Simulation summary

| compound | space group | system | method | result |
|---|---|---|---|---|
| TaMoNiAl | #216 | - | DFT-r2SCAN | a 6.171 Å; crystal density 10.25 g/cm3; average distance from each atom to its closest neighbor 2.672 Å |
| Pt$_{5}$S$_{8}$Se$_{2}$ | #164 | - | HSE06+D3 | a 3.563 Å; unit cell dimension c 26.11 Å; crystal density 8.037 g/cm3; average distance from each atom to its closest neighbor 2.396 Å; smallest first-neighbour distance of platinum 2.377 Å; distance from Pt to its farthest first-shell neighbor 2.469 Å |
| MnFePtNi$_{9}$ | #99 | - | DFT-PBEsol | a 3.537 Å; unit cell dimension c 10.59 Å; crystal density 10.45 g/cm3; average distance from each atom to its closest neighbor 2.470 Å |
| Pb$_{6}$CdS$_{7}$ | #139 | +0.5% biaxial strain in the (001) plane | DFT-r2SCAN | a 4.222 Å; unit cell dimension c 41.23 Å; crystal density 7.139 g/cm3; average distance from each atom to its closest neighbor 2.775 Å; smallest first-neighbour distance of cadmium 2.607 Å; distance from Cd to its farthest first-shell neighbor 2.986 Å |
| MnCo4Pt | P2/m | +1.5% uniaxial strain along [100] | DFT-PBEsol | a 4.445 Å; cell length b 2.564 Å; unit cell dimension c 6.177 Å; crystal density 11.46 g/cm3; average distance from each atom to its closest neighbor 2.455 Å; smallest first-neighbour distance of cobalt 2.395 Å |
| Nb$_{3}$TeI$_{7}$ | #156 | +1.6% uniaxial strain along [11-20] | r²SCAN+D3(BJ) | a 7.675 Å; unit cell dimension c 6.928 Å; crystal density 6.024 g/cm3; average distance from each atom to its closest neighbor 2.808 Å; smallest first-neighbour distance of niobium 2.705 Å; distance from Nb to its farthest first-shell neighbor 3.081 Å |
| La3Ta2N5O2 | I4/mmm | - | DFT-r2SCAN | a 4.072 Å; unit cell dimension c 20.65 Å; crystal density 8.539 g/cm3; average distance from each atom to its closest neighbor 2.181 Å |
| Y$_{4}$HfZr$_{3}$O$_{14}$ | #166 | +3% biaxial strain in the (0001) plane | DFT-r2SCAN | a 7.631 Å; unit cell dimension c 17.79 Å; crystal density 5.731 g/cm3; average distance from each atom to its closest neighbor 2.139 Å; smallest first-neighbour distance of oxygen 2.057 Å; distance from O to its farthest first-shell neighbor 2.314 Å |
| Nd$_{2}$FeCrO$_{6}$ | #123 | - | DFT-PBEsol | a 3.764 Å; unit cell dimension c 7.630 Å; crystal density 7.564 g/cm3; average distance from each atom to its closest neighbor 2.040 Å |
| IrPt4Ag3 | P3m1 | - | DFT-PBEsol | a 2.756 Å; unit cell dimension c 18.75 Å; crystal density 17.45 g/cm3; average distance from each atom to its closest neighbor 2.747 Å |
| Ce$_{2}$Pt$_{4}$ZnSn$_{3}$ | #115 | - | DFT-PBEsol | a 4.413 Å; unit cell dimension c 10.74 Å; crystal density 11.77 g/cm3; average distance from each atom to its closest neighbor 2.740 Å; smallest first-neighbour distance of tin 2.552 Å; distance from Sn to its farthest first-shell neighbor 2.631 Å |
| YRuIr | #74 | -2.4% biaxial strain in the (001) plane | DFT-r2SCAN | a 5.038 Å; cell length b 5.280 Å; unit cell dimension c 7.900 Å; crystal density 12.08 g/cm3; average distance from each atom to its closest neighbor 2.722 Å; smallest first-neighbour distance of ruthenium 2.519 Å |